DFT results

α-PbO2-type germania, Ge-site Co, substituted fraction x = 1/8 by WC -> total magnetic moment per cell 1 μ_B, largest atomic spin magnetic moment 0.595 μ_B
WO3 in P4/nmm, Ir substituting for W, 1 in 8 by DFT-LDA (remark: doubtful: the moment doesn't fit the electron count, so bands are partly filled on this k-mesh) -> total magnetic moment per cell 1.444 μ_B, largest atomic spin magnetic moment 0.524 μ_B
Cr$_{2}$MnZnF$_{8}$ in C2/m, no. 12, neutral F vacancy defect (next to 1 Cr and 1 Mn), supercell size: 24 atoms by vdW-DF2 (remark: not the ground state) -> total magnetic moment per cell 25 μ_B, largest atomic spin magnetic moment 4.550 μ_B
BaNi4O8 in R-3m, Bi substituting for Ni (site 1 of 2), 6.25% Bi by hybrid DFT (HSE06) -> total magnetic moment per cell 9 μ_B, largest atomic spin magnetic moment 0.883 μ_B